First-principles data

MgZnSe2 (#115), Sr on the Mg site (Sr_Mg), ordered alloy | HSE06 (remark: a further charge may be stable) | only stable charge state q: 0.00 e
BaTiO3 (#99), perovskite-type, tetragonal | r²SCAN | Bader charge of O (on the site beside 2 Ti, the higher of its 2 distinct values): -1.25 e | Ti Bader charge in its TiO_6 coordination unit: 2.28 e
Sb_Si defect 3.4 Å beneath the Si/Ti-terminated (210) surface of TiSi, unit-cell axes b < c < a | rev-vdW-DF2 | z(Sb) − z(top atoms of clean surface): -3.26 Å | displacement Δr of Sb from its nominal lattice site: 0.15 Å | Sb–Si nearest-neighbour distance: 2.59 Å | Sb–Ti nearest-neighbour distance: 2.61 Å | Sb Bader charge: -1.02 e | maximum displacement of the host atoms: 0.22 Å
4H polytype of SiC (P6₃mc) with thallium substituted for 6.25% of its silicon atoms (3.0×10²¹ dopants per cm³), charge-neutral periodic doping, hexagonal site bonded to 4 carbon atoms, cell fixed to the undoped r2SCAN lattice, dopant site symmetry 3m, no spin-orbit interaction | r²SCAN (remark: not checked against measurements; another form is close in energy, and other methods may prefer it; its carriers are neither clearly free nor bound; the conduction band edge is ill-defined) | shift on doping of the fourth-lowest level into which the conduction band edge splits (minority spin): 0.740 eV | spectral weight of the fourth-lowest level into which the conduction band edge splits (minority spin): 10 %
amorphous InGaZnO4 of low density (5.24 g/cm³), Zn atom (neighbours O at 1.88, 1.89 and 1.93 Å; nearest metal Ga at 3.07 Å; 2.64 Å from the defect) at an O vacancy (charge +2; the missing O was bonded to 1 In, 1 Ga and 1 Zn; nearest metals Ga at 2.4 Å, In at 2.5 Å, Zn at 2.6 Å, Ga at 2.8 Å and Zn at 3.3 Å) | LAK ΔSCF on r²SCAN geometries (remark: not checked against measurements; a learned potential made the glass; without the cell's charged background, about 0.2 eV higher per unit of positive charge) | Zn 2p core-level binding energy shift relative to the Zn average in the defect-free film: 0.87 eV
short-circuited Ir(111)/Hf0.5Zr0.5O2(111)/Ir(111) capacitor with the film in the ferroelectric Pca2_1 phase, 6 cation planes thick, ordered alloy, fcc Ir strained to fit the film, abrupt single-domain model, polarization counted from cubic fluorite, with 1/2 O added for each outermost cation at its top interface, polarized toward the top interface, at the interface that the polarization points away from | r²SCAN+rVV10 (remark: not checked against measurements) | interlayer spacing between the last cation layer of the film and the first electrode layer: 2.96 Å | corrugation of the electrode plane nearest the film: 0.15 Å | Q_Bader/A of the electrode's nearer half: 0.80 e/nm² | ⟨q_Bader⟩ of the film's outermost O atoms: -1.21 e | maximum height of the film's O atoms above its outermost cation plane: 1.03 Å
the gas-phase protolysis MoO2(acac)2 + H2O2 → MoO2(acac)(OOH) + Hacac, Hacac: acetylacetone (enol), acac: acetylacetonate | PW6B95-D3(BJ)//ωB97X-D3(BJ) (remark: the same calculation in ωB97M-V missed its lab check on transition metals' reaction enthalpies) | enthalpy change from reactants to products at 298 K: 26.7 kJ/mol
amorphous gallium-zinc oxide (1:2 Ga:Zn), pristine structure from quench run 7 | LAK ΔSCF on r²SCAN geometries (remark: such values missed their lab check; a learned potential made the glass) | average O 1s − Ga 2p core-level binding energy difference minus that of crystalline β-Ga2O3: -0.21 eV | change in the average core-level separation E_b(O 1s) − E_b(Zn 2p) compared with the ZnO crystal: -0.32 eV
wurtzite GaN (P63mc), Li on Ga's site next to Si on Ga's site, charge 0, spin 1/2, about Cs symmetry, nucleus: N with 4 Ga at 1.95 Å, 3.0 Å from the atom with the most spin | r²SCAN on HSE06 geometries | e²Qq/h (¹⁴N): 0.30 MHz | spin-up minus spin-down electron count in the atom's Voronoi cell: 0.049 electrons
amorphous indium gallium zinc oxide with an atomic ratio of In:Ga:Zn = 5:1:6, O atom (bonded to 1 In, 1 Ga and 2 Zn; 3.99 Å from the defect) at interstitial H (charge -1; as a hydroxyl; nearest metals Zn at 2.2 Å, Zn at 2.4 Å, In at 2.5 Å, Zn at 2.7 Å and In at 2.7 Å) | LAK on r²SCAN geometries (remark: such values missed their lab check; a learned potential made the glass; it may ionize in a larger cell; metals trap two of the electrons, and in HSE06 such forms are almost never as stable as charge +1) | C_Q(¹⁷O): -1.81 MHz
amorphous indium-zinc oxide (2:1 In:Zn), metal atom (of those within 4 Å) whose 1s level changes most at an O vacancy (charge +2) | r²SCAN (remark: such values missed their lab check, which had only other elements; a learned potential made the glass; some sites aren't minima in HSE06; some sites include a lasting rearrangement of the glass) | ¹¹⁵In C_Q magnitude (mean of the 3 sites with 6 O neighbors): 200 MHz
amorphous indium gallium zinc oxide with an atomic ratio of In:Ga:Zn = 1:1:4, O atom (bonded to 2 In and 2 Zn; 3.38 Å from the defect) at an O vacancy (charge 0; the missing O was bonded to 1 In, 1 Ga and 2 Zn; nearest metals Ga at 1.6 Å, Zn at 1.7 Å, In at 2.1 Å, Zn at 2.6 Å and Ga at 3.3 Å) | HSE06 on r²SCAN geometries (remark: such values missed their lab check; a learned potential made the glass) | C_Q(¹⁷O): 2.99 MHz
grain boundary diffusion of F along the Σ5 (210)[001] symmetric tilt grain boundary in fcc Ir | RPBE (remark: the same calculation in r2SCAN missed its lab check) | energy of substitutional F above the most favourable F configuration there: 0.00 eV | ΔE(F_Ir–V_Ir) vs. the lowest-energy F configuration there: 0.31 eV | interstitial fluorine energy relative to the most stable fluorine state there: 0.34 eV
first transition state in the aqueous cleavage of the Si-O bond of Si-OH at a corner of the cube Si8O12, whose other corners bear H (a cluster model of SiO2) by water (helped by H3PO4), 3 further explicit waters, etchant at 1 mol/L, associative path; at this point: Si-O forms and 2 H transfers | ωB97M-V/SMD//B3LYP-D4 | Wiberg bond order (WBO) of the silicon–oxygen bond to the leaving group: 0.55 | central Si atomic charge (IAO): 1.90 e | leaving-oxygen IAO charge: -0.70 e | WBI(Si–O, forming): 0.51
amorphous indium gallium zinc oxide with an atomic ratio of In:Ga:Zn = 3:2:1, Zn atom (bonded to 4 O at 1.91 to 2.02 Å), pristine structure from quench run 4 | r²SCAN (remark: such values missed their lab check; a learned potential made the glass) | ⁶⁷Zn NMR quadrupolar coupling parameter C_Q: -15.3 MHz | quadrupolar asymmetry parameter η_Q: 0.74
BN (F-43m), Mg on B's site next to interstitial H, in its lowest form at each charge | DD-r²SCAN (remark: not checked against measurements) | (1+/0) donor level above the valence band: 0.30 eV | pressure dependence of the (+1/0) level above E_V, d(E_T − E_V)/dP: -1 meV/GPa | linear pressure coefficient of E_CBM − ε(+1/0): 4 meV/GPa